Calculated properties

Q: What does HSE06+D3(BJ) give for the hydrogen interstitial (H_i) in the vicinity of the monolayer WSe2/a-HfO2 interface (on the a-HfO2 side, 6.7 Å from interface 2, bonds: 1 O at charge +1, 2 Hf at charge -1) (remark: one site in one model; shallow levels aren't counted)?
A: The equilibrium charge state at EF = E_VBM of monolayer WSe2 is 1 e and the ground-state defect charge q with εF at the monolayer WSe2 conduction-band minimum is -1 e.